Computed values

RbNaHgF6 (P312) was studied in WC (remark: doubtful: a missing or small moment may come from starting with too little spin, or none), where its formation energy equals -1.74 eV per atom.